Simulation summary

Within PBE+U, KLiMnF₄ [P6₃, #173] is found to have an average volume per atom of 18.2 A^3/atom. beta-trisilicon tetranitride (+1.6% biaxial strain in the (11-20) plane) was studied in GFN1-xTB (tight binding), where its strain-induced change in total energy equals 6.139 meV/atom and its average in-plane stress (tensile positive) equals 5.345 GPa. Within DFT (PBE), CoNiCu₂ [Pmm2, #25] (-1% uniaxial strain along [100]) is found to have an average DOS within approximately ±0.2 eV of the Fermi level of 0.890 states/eV per atom, a DOS spin polarization near E_F of -55.62 %, a max. atomic spin moment m_s of 1.776 μ_B and a strain-induced change in total energy of 0.925 meV/atom. GeSiO4 [Cmmm] (+2% uniaxial strain along [010]) was studied in r2SCAN0, where its computed E_gap equals 6.21 eV. Within DFT (PBEsol), InGaN₂ [P3m1, #156] (+1% biaxial strain in the (0001) plane) is found to have a length of lattice vector a of 3.388 Å, a unit-cell parameter c of 5.467 Å, a mass per unit volume of 6.496 g cm⁻³, a mean distance to the closest neighbouring atom of 2.000 Å, a shortest Ga–neighbor distance in the first coordination shell of 1.926 Å and a distance from gallium to the furthest atom in its first coordination sphere of 2.038 Å. Within rSCAN, SnSeTe [P3m1] (remark: doubtful: it includes the strain energy of another functional's geometry) is found to have an E_form of -0.17 eV atom⁻¹. Within DFT (PBE), Ru5Rh [Pmm2] (-1% biaxial strain in the (001) plane) is found to have a computed E_gap of 0.00 eV. Within vdW-DF2, PbSrZr₂O₆ [Amm2, #38] (remark: doubtful) is found to have a hole conductivity effective mass (directional harmonic mean) of 1.716 m_0. Within GW (G0W0@PBE), rock-salt RbBr [Fm-3m] (at 4 GPa) is found to have a computed E_gap of 7.10 eV. Experimentally, RbBr (rocksalt, Fm-3m) at ambient pressure has a band gap of 7.4 eV. ZrTiSi₂ [Pmn2₁, #31] (+2.4% biaxial strain in the (001) plane) was studied in PET-OMat-S (machine-learned potential), where its average volume per atom equals 17.0 A^3/atom. orthorhombic zinc monoantimonide [Pbca, #61] (+1% uniaxial strain along [100]) was studied in DFT (r2SCAN), where its distance from zinc to the furthest atom in its first coordination sphere equals 2.883 Å and its mean transverse normal strain equals -0.249 %. IrPt₃Si₄ [Pm, #6] was studied in DFT (PBE), where its average distance from the Pt site to its 10 nearest neighbors equals 2.686 Å.